compound	case	method	remark	result
amorphous InGaZnO4 (cooled at 3 K/ps)	O atom (bonded to 2 In and 1 Ga at 1.87 to 2.19 Å), defect-free, quenched sample 5	HSE06 on r²SCAN geometries	such values missed their lab check; a learned potential made the glass	¹⁷O NMR quadrupolar coupling parameter C_Q 5.96 MHz
Mo(110) with 0.9×10¹⁴ cm⁻² F adsorbed on the terrace	etch step *MoF4 + *F → MoF5(g) (the Mo is an adatom, and takes F from the terrace), 1.12 nm² surface cell	r²SCAN+rVV10	-	TS Bader partial charge on the reacting F atom -0.72 e
O abstraction from adsorbed cyclo[CH(O)CHCHCHCH] by the Ir(211) surface to form Cp(ads) and O(ads)	-	optB88-vdW//rev-vdW-DF2	the same calculation in rev-vdW-DF2 missed its lab check	forward barrier Ea,fwd, referenced to the adsorbed reactant 1.17 eV
amorphous mixed oxide of indium, gallium and zinc in the atomic proportions 4:1:1	In atom (bonded to 5 O; 3.55 Å from the defect) at interstitial H (charge -1; as a hydroxyl; nearest metals Zn at 2.5 Å, In at 2.8 Å, In at 2.8 Å, Ga at 3.0 Å and Ga at 3.1 Å)	HSE06 on r²SCAN geometries	such values missed their lab check, which had only other elements; a learned potential made the glass; it may ionize in a larger cell; metals trap two of the electrons, and in HSE06 such forms are almost never as stable as charge +1	¹¹⁵In NQCC (C_Q) -247 MHz
α-cristobalite SiO2(101) slab with single (Q3) silanols at a coverage of 4.9 nm⁻²	surface O atom (bonded to Si, and to Hf of the adsorbate; 0.3 Å below the adsorbate-free surface's top heavy atom) beside reacted Hf(OEt)4 (turned into C8H21HfO4 (with H from the slab, on O)), θ = 0.61 nm⁻²	r²SCAN+rVV10	other products may be lower	bond length d(O-Si) 1.58 Å; O–Hf bond length to the adsorbate 2.06 Å
pristine tungsten (110) substrate	Cl atom (in Cl3MoO; bonded to Mo, and to 2 W of the surface) of the adsorbed product of the step MoOCl4 → MoOCl3* + Cl*, θ = 0.88 nm⁻²	r²SCAN+rVV10	not fully relaxed in its magnetic state; the product may have lower forms	bond length d(Cl-Mo) 2.56 Å; length of the shortest bond from chlorine to surface tungsten 2.60 Å; Cl-W bond length to surface (max) 2.66 Å; z coordinate relative to the highest non-hydrogen atom of the slab without adsorbate 2.3 Å
the gas-phase reaction WF6 + Si(OSiH3)3 → WF5 + SiF(OSiH3)3	second reactant: a molecular model of an E′ centre, which is a threefold Si with an unpaired electron; surface modeled: silica	ωB97X-D3(BJ)	-	internuclear separation of the reacting W–F bond in the first reactant 1.84 Å; first-reactant Mayer bond order for the W–F bond that undergoes reaction 1.09; atomic charge of W in the first reactant from Hirshfeld population analysis 0.99 e
the gas-phase ion-pair formation e⁻ + WF → W⁺ + F⁻ + e⁻	-	ωB97M-V//ωB97X-D3(BJ)	not checked against measurements; includes a large, rough spin-orbit shift	thermodynamic threshold (T = 0 K) 9.70 eV